Ge (Fd-3m) with In on 1.56% of the Ge sites (6.8×10²⁰ cm⁻³), periodic array of neutral dopants, at the undoped r2SCAN lattice, no spin-orbit coupling, conduction band edge taken at L
functional: HSE06 on r2SCAN geometries
remark: this method missed its lab check
optical band gap widening: 0.496 eV
m*_h,opt: 0.291 m_0
unscreened plasma frequency: 1.80 eV

Si-doped InGaZnO₄ (R3m, 25% of In sites substituted, 3.1×10²¹ cm⁻³), Ga and Zn on separate crystal planes, periodically arranged neutral dopants, cell fixed to the undoped r2SCAN one, spin-orbit interaction omitted
functional: HSE06 on r2SCAN geometries
remark: this method missed its lab check
absorption-edge blueshift of the pristine host in the rigid-band approximation (RBA) at equivalent electron doping: 2.012 eV
Drude effective mass of the dopant-free host with as many conduction electrons, modelled with rigid bands: 0.637 m_0
unscreened ħω_p (undoped host, rigid bands, same electron concentration): 2.58 eV

P63mc ZnO containing 1.2×10²¹ cm⁻³ of Nb_Zn substitutional defects (2.78% of Zn sites), periodic array of neutral dopants, at the undoped r2SCAN lattice, site symmetry m, no spin-orbit coupling
functional: HSE06 on r2SCAN geometries
remark: this method missed its lab check; another form is close in energy, and other methods may prefer it
absorption-edge blueshift of the pristine host in the rigid-band approximation (RBA) at equivalent electron doping: 1.320 eV
Drude effective mass of the dopant-free host with as many conduction electrons, modelled with rigid bands: 0.447 m_0
unscreened ħω_p (undoped host, rigid bands, same electron concentration): 1.90 eV

In₂O₃ (cubic, Ia-3) with 4.17% H occupancy of the O sublattice (1.9×10²¹ cm⁻³), periodically doped with neutral impurities, r2SCAN cell parameters from before doping, excluding SOC
functional: r²SCAN
remark: the same calculation in HSE06 missed its lab check
absorption-edge blueshift of the pristine host in the rigid-band approximation (RBA) at equivalent electron doping: 1.716 eV
Drude effective mass of the dopant-free host with as many conduction electrons, modelled with rigid bands: 0.463 m_0
unscreened ħω_p (undoped host, rigid bands, same electron concentration): 2.38 eV

Ti-doped InGaZnO₄ (R3m, 11.1% of Ga sites substituted, 1.4×10²¹ cm⁻³), Ga and Zn on separate crystal planes, periodically arranged neutral dopants, cell fixed to the undoped r2SCAN one, spin-orbit interaction omitted
functional: LAK on r2SCAN geometries
remark: the same calculation in HSE06 missed its lab check
absorption-edge blueshift of the pristine host in the rigid-band approximation (RBA) at equivalent electron doping: 1.323 eV
Drude effective mass of the dopant-free host with as many conduction electrons, modelled with rigid bands: 0.466 m_0
unscreened ħω_p (undoped host, rigid bands, same electron concentration): 2.01 eV

As-site-doped GaAs (F-43m) with 6.9×10²⁰ Se atoms per cm³ (3.12% of that sublattice), periodically doped with neutral impurities, r2SCAN cell parameters from before doping, excluding SOC
functional: HSE06 on r2SCAN geometries
remark: this method missed its lab check; the sampled k-points may miss some valleys
blue shift of the absorption edge of the undoped host at the same electron concentration in jellium: 0.771 eV
m*_e,opt of the undoped host at matched carrier density with jellium compensation: 0.194 m_0
unscreened free-carrier plasma energy of the undoped crystal with as many electrons and a uniform neutralising background: 2.21 eV

heavily doped Ge (Fd-3m) with Al substituting for 1.85% of the host atoms (8.1×10²⁰ cm⁻³), neutral dopants on a regular lattice, r2SCAN cell of the dopant-free crystal, SOC off, L valley used for the CBM
functional: r²SCAN
remark: the same calculation in HSE06 missed its lab check
optical band gap widening: 0.653 eV
m*_h,opt: 0.298 m_0
unscreened plasma frequency: 1.94 eV

SnO2 (P42/mnm) with W on 2.08% of the Sn sites (5.7×10²⁰ cm⁻³), periodic array of neutral dopants, at the undoped r2SCAN lattice, no spin-orbit coupling
functional: LAK on r2SCAN geometries
remark: the same calculation in HSE06 missed its lab check
absorption-edge blueshift of the pristine host in the rigid-band approximation (RBA) at equivalent electron doping: 0.990 eV
Drude effective mass of the dopant-free host with as many conduction electrons, modelled with rigid bands: 0.350 m_0
unscreened ħω_p (undoped host, rigid bands, same electron concentration): 1.50 eV

Ge (Fd-3m) with Sb on 0.463% of the Ge sites (2.0×10²⁰ cm⁻³), periodic array of neutral dopants, at the undoped r2SCAN lattice, no spin-orbit coupling, conduction band edge taken at L
functional: r²SCAN
remark: the same calculation in HSE06 missed its lab check; the sampled k-points may miss some valleys
blue shift of the absorption edge of the undoped host at the same electron concentration in jellium: 0.298 eV
m*_e,opt of the undoped host at matched carrier density with jellium compensation: 0.135 m_0
unscreened free-carrier plasma energy of the undoped crystal with as many electrons and a uniform neutralising background: 1.44 eV

GaAs (F-43m) with Sn on 6.25% of the Ga sites (1.4×10²¹ cm⁻³), periodic array of neutral dopants, at the undoped r2SCAN lattice, no spin-orbit coupling
functional: HSE06 on r2SCAN geometries
remark: this method missed its lab check
absorption-edge blueshift of the pristine host in the rigid-band approximation (RBA) at equivalent electron doping: 0.907 eV
Drude effective mass of the dopant-free host with as many conduction electrons, modelled with rigid bands: 0.235 m_0
unscreened ħω_p (undoped host, rigid bands, same electron concentration): 2.84 eV

InAs (F-43m) with S on 1.56% of the As sites (2.8×10²⁰ cm⁻³), periodic array of neutral dopants, at the undoped r2SCAN+rVV10 lattice, no spin-orbit coupling
functional: LAK on r2SCAN geometries
remark: the same calculation in HSE06 missed its lab check
absorption-edge blueshift of the pristine host in the rigid-band approximation (RBA) at equivalent electron doping: 1.153 eV
Drude effective mass of the dopant-free host with as many conduction electrons, modelled with rigid bands: 0.242 m_0
unscreened ħω_p (undoped host, rigid bands, same electron concentration): 1.26 eV

R3m phase of InGaZnO₄ with hydrogen impurities occupying 1.56% of the oxygen lattice sites (7.7×10²⁰ per cm³), crystal with Ga and Zn in separate layers, periodic array of neutral dopants, site beside 1 Ga and 3 Zn, at the undoped r2SCAN lattice, no spin-orbit coupling
functional: r²SCAN
remark: the same calculation in HSE06 missed its lab check
absorption-edge blueshift of the pristine host in the rigid-band approximation (RBA) at equivalent electron doping: 1.005 eV
Drude effective mass of the dopant-free host with as many conduction electrons, modelled with rigid bands: 0.391 m_0
unscreened ħω_p (undoped host, rigid bands, same electron concentration): 1.64 eV